Computed values

Q: What does r2SCAN meta-GGA give for AgPt2Mo (P4/mmm, No. 123)?
A: The bulk resistivity × MFP, basal plane is 8.974 10⁻¹⁶ Ω m² and the out-of-plane (c-axis) ρλ product is 10.01 10⁻¹⁶ Ω m².

Q: What does r2SCAN meta-GGA give for TaWMoRh (P4mm)?
A: The bulk resistivity × MFP, basal plane is 8.433 10⁻¹⁶ Ω m² and the out-of-plane (c-axis) ρλ product is 10.88 10⁻¹⁶ Ω m².

Task: estimate the DFT (PBEsol) result for WV3Ta2 (R-3m, No. 166).
Answer: bulk resistivity × MFP, basal plane 23.40 10⁻¹⁶ Ω m², out-of-plane (c-axis) ρλ product 19.52 10⁻¹⁶ Ω m², polycrystalline Poisson's ratio ν (Hill average) 0.331, aggregate compressional wave velocity V_P 5.250 km s⁻¹, v_t (polycrystal) 2.637 km s⁻¹ and θ_D from the mean sound velocity 355.3 K

Task: estimate the DFT (PBEsol) result for PtMo (P-6m2, No. 187) (constrained to the MoRu lattice).
Answer: bulk resistivity × MFP, basal plane 6.186 10⁻¹⁶ Ω m² and out-of-plane (c-axis) ρλ product 6.085 10⁻¹⁶ Ω m²

Q: What does r2SCAN meta-GGA give for Sn2YAl (I4/mmm, No. 139) (constrained to the MgYSn2 lattice)?
A: The bulk resistivity × MFP, basal plane is 12.80 10⁻¹⁶ Ω m² and the out-of-plane (c-axis) ρλ product is 18.75 10⁻¹⁶ Ω m².

Task: estimate the r2SCAN meta-GGA result for rock-salt ZrN (-2.4% [001] uniaxial strain).
Answer: bulk resistivity × MFP, basal plane 6.780 10⁻¹⁶ Ω m², out-of-plane (c-axis) ρλ product 6.399 10⁻¹⁶ Ω m², elastic strain energy 12.54 meV per atom and uniaxial stress σ (positive in tension) -14.32 GPa

Q: What does r2SCAN meta-GGA give for Mo2AuC (R3m)?
A: The bulk resistivity × MFP, basal plane is 8.897 10⁻¹⁶ Ω m² and the out-of-plane (c-axis) ρλ product is 13.09 10⁻¹⁶ Ω m².

Task: estimate the optB88-vdW result for AgCu (P-6m2, No. 187).
Answer: bulk resistivity × MFP, basal plane 7.693 10⁻¹⁶ Ω m² and out-of-plane (c-axis) ρλ product 8.437 10⁻¹⁶ Ω m²

Task: estimate the DFT (PBEsol) result for MgCa5 (P4/mmm, No. 123).
Answer: bulk resistivity × MFP, basal plane 15.74 10⁻¹⁶ Ω m², out-of-plane (c-axis) ρλ product 15.28 10⁻¹⁶ Ω m², polycrystalline Poisson's ratio ν (Hill average) 0.309, aggregate compressional wave velocity V_P 4.352 km s⁻¹, v_t (polycrystal) 2.289 km s⁻¹ and θ_D from the mean sound velocity 228.0 K

Q: What does r2SCAN meta-GGA give for Ta2V (P-3m1, No. 164)?
A: The bulk resistivity × MFP, basal plane is 5.934 10⁻¹⁶ Ω m² and the out-of-plane (c-axis) ρλ product is 5.091 10⁻¹⁶ Ω m².

Q: What does DFT (PBEsol) give for Al2NiPtTi2 (P-6m2, No. 187)?
A: The bulk resistivity × MFP, basal plane is 20.47 10⁻¹⁶ Ω m², the out-of-plane (c-axis) ρλ product is 4.659 10⁻¹⁶ Ω m², the polycrystalline Poisson's ratio ν (Hill average) is 0.355, the aggregate compressional wave velocity V_P is 5.406 km s⁻¹, the v_t (polycrystal) is 2.563 km s⁻¹ and the θ_D from the mean sound velocity is 353.4 K.

Q: What does r2SCAN meta-GGA give for VTiN (P4/mmm, No. 123)?
A: The bulk resistivity × MFP, basal plane is 9.151 10⁻¹⁶ Ω m² and the out-of-plane (c-axis) ρλ product is 8.780 10⁻¹⁶ Ω m².

Task: estimate the DFT (PBEsol) result for PdB (I4/mmm, No. 139).
Answer: bulk resistivity × MFP, basal plane 18.23 10⁻¹⁶ Ω m² and out-of-plane (c-axis) ρλ product 45.81 10⁻¹⁶ Ω m²

Q: What does r2SCAN meta-GGA give for Cu2Ti (P6/mmm, No. 191)?
A: The bulk resistivity × MFP, basal plane is 10.81 10⁻¹⁶ Ω m² and the out-of-plane (c-axis) ρλ product is 6.298 10⁻¹⁶ Ω m².

Q: What does DFT (PBEsol) give for GaZnSrBa (R3m, No. 160)?
A: The bulk resistivity × MFP, basal plane is 18.31 10⁻¹⁶ Ω m² and the out-of-plane (c-axis) ρλ product is 28.77 10⁻¹⁶ Ω m².

Q: What does r2SCAN meta-GGA give for RhTi2 (I4/mmm, No. 139)?
A: The bulk resistivity × MFP, basal plane is 12.92 10⁻¹⁶ Ω m² and the out-of-plane (c-axis) ρλ product is 22.20 10⁻¹⁶ Ω m².

Q: What does r2SCAN meta-GGA give for ZrYC2 (P4/mmm, No. 123) (constrained to the YZrN2 lattice)?
A: The bulk resistivity × MFP, basal plane is 9.322 10⁻¹⁶ Ω m² and the out-of-plane (c-axis) ρλ product is 9.398 10⁻¹⁶ Ω m².

Q: What does r2SCAN meta-GGA give for ZrYP2 (R-3m, No. 166)?
A: The bulk resistivity × MFP, basal plane is 13.92 10⁻¹⁶ Ω m² and the out-of-plane (c-axis) ρλ product is 14.91 10⁻¹⁶ Ω m².

Q: What does r2SCAN+rVV10 give for NiTaSi (F-43m, No. 216) (biaxial ε_∥ = -2%, (001) plane)?
A: The bulk resistivity × MFP, basal plane is 8.975 10⁻¹⁶ Ω m², the out-of-plane (c-axis) ρλ product is 10.37 10⁻¹⁶ Ω m², the elastic strain energy is 11.90 meV per atom and the direction-averaged in-plane stress σ_ip (positive for tension) is -6.614 GPa.

Task: estimate the DFT (PBEsol) result for AlHfSc2C (P4/mmm, No. 123).
Answer: bulk resistivity × MFP, basal plane 22.16 10⁻¹⁶ Ω m², out-of-plane (c-axis) ρλ product 17.01 10⁻¹⁶ Ω m², polycrystalline Poisson's ratio ν (Hill average) 0.186, aggregate compressional wave velocity V_P 6.592 km s⁻¹, v_t (polycrystal) 4.095 km s⁻¹ and θ_D from the mean sound velocity 517.6 K

Q: What does DFT (PBEsol) give for Ru2HfZr (P4/mmm, No. 123) (constrained to the ZrTaRu2 lattice)?
A: The bulk resistivity × MFP, basal plane is 15.30 10⁻¹⁶ Ω m² and the out-of-plane (c-axis) ρλ product is 14.29 10⁻¹⁶ Ω m².

Q: What does DFT (PBEsol) give for Lu3As2S (P-3m1, No. 164)?
A: The bulk resistivity × MFP, basal plane is 19.00 10⁻¹⁶ Ω m², the out-of-plane (c-axis) ρλ product is 24.64 10⁻¹⁶ Ω m², the polycrystalline Poisson's ratio ν (Hill average) is 0.220, the aggregate compressional wave velocity V_P is 4.351 km s⁻¹, the v_t (polycrystal) is 2.608 km s⁻¹ and the θ_D from the mean sound velocity is 311.4 K.

Q: What does DFT (PBEsol) give for CuHf4Sc (P4/mmm, No. 123)?
A: The bulk resistivity × MFP, basal plane is 12.19 10⁻¹⁶ Ω m², the out-of-plane (c-axis) ρλ product is 21.34 10⁻¹⁶ Ω m², the polycrystalline Poisson's ratio ν (Hill average) is 0.303, the aggregate compressional wave velocity V_P is 3.697 km s⁻¹, the v_t (polycrystal) is 1.965 km s⁻¹ and the θ_D from the mean sound velocity is 240.5 K.

Q: What does optB88-vdW give for fcc Ag (biaxial ε_∥ = +3%, (111) plane)?
A: The bulk resistivity × MFP, basal plane is 8.996 10⁻¹⁶ Ω m², the out-of-plane (c-axis) ρλ product is 8.651 10⁻¹⁶ Ω m² and the direction-averaged in-plane stress σ_ip (positive for tension) is 4.357 GPa.